Simulation summary

According to r2SCAN, an O dangling bond (backbond to one Si) near the SiO2-on-Si(110) interface (5.7 Å into the amorphous SiO2 from interface 1, total charge 0, reaction: O-H → bare O + H on a nearby anion) (remark: one path at one site in one model; only H's modes are counted; not checked against measurements) has a ΔZPE of the forward barrier for H of -0.101 eV, a change in forward barrier height due to zero-point energy, deuterated of -0.071 eV, a zero-point vibrational energy correction to the reverse activation barrier, ordinary hydrogen (¹H) of -0.112 eV, a zero-point energy correction to the reverse barrier for deuterium of -0.079 eV, a ΔE_ZPE (reaction, H) of 0.011 eV and a change in reaction energy due to zero-point energy, deuterated of 0.008 eV.
At the r2SCAN level, an As dangling bond (back-bonded to two Ga and one In) near the Al2O3/In0.5Ga0.5As(110) interface (1.1 Å into the In0.5Ga0.5As from interface 2, the lower (110) face of In0.5Ga0.5As against Al2O3, total charge 0, reaction: As-H + H2O → As-OH + H2) (remark: one path at one site in one model; an end point may not be fully relaxed; more than one step, with one saddle converged; the path dips below its start; r2SCAN's zero-point terms may not suit the hybrids; only H's modes are counted; not checked against measurements) shows a ΔZPE of the forward barrier for H of -0.154 eV, a change in forward barrier height due to zero-point energy, deuterated of -0.109 eV, a zero-point vibrational energy correction to the reverse activation barrier, ordinary hydrogen (¹H) of -0.005 eV, a zero-point energy correction to the reverse barrier for deuterium of -0.003 eV, a ΔE_ZPE (reaction, H) of -0.149 eV and a change in reaction energy due to zero-point energy, deuterated of -0.105 eV.
According to r2SCAN, an O vacancy near the interface of SiO2 on GaN(1-100) (0.7 Å into the amorphous SiO2 from interface 1, total charge +2, reaction: H in the O vacancy + H on a nearby anion → the vacancy + H2) (remark: one path at one site in one model; the H2 is bound to the site; only H's modes are counted, with one too many at the saddle; not checked against measurements) has a ΔZPE of the forward barrier for H of -0.015 eV, a change in forward barrier height due to zero-point energy, deuterated of -0.011 eV, a zero-point vibrational energy correction to the reverse activation barrier, ordinary hydrogen (¹H) of 0.069 eV, a zero-point energy correction to the reverse barrier for deuterium of 0.049 eV, a ΔE_ZPE (reaction, H) of -0.084 eV and a change in reaction energy due to zero-point energy, deuterated of -0.060 eV.